At the r²SCAN level, Ca8AgIn2 (space group C2/m) shows a mean Bader basin volume (Ca) of 19.5 Å³, a mean Bader basin volume (Ag) of 70.2 Å³ and a mean Bader basin volume (In) of 68.7 Å³.

According to r2SCAN+rVV10, Cs2SCl6 (space group Fm-3m) has a mean Bader basin volume (Cs) of 34.6 Å³, a mean Bader basin volume (S) of 11.8 Å³ and a mean Bader basin volume (Cl) of 29.5 Å³.

At the r2SCAN+U level, La3YbCu2O8 (space group P4mm) shows a mean Bader basin volume (La) of 17.6 Å³, a mean Bader basin volume (Yb) of 12.4 Å³, a mean Bader basin volume (Cu) of 12.0 Å³ and a mean Bader basin volume (O) of 12.8 Å³.

At the r²SCAN level, CsGaH4 (space group Pnma) shows a mean Bader basin volume (Cs) of 40.1 Å³, a mean Bader basin volume (Ga) of 17.6 Å³ and a mean Bader basin volume (H) of 14.0 Å³.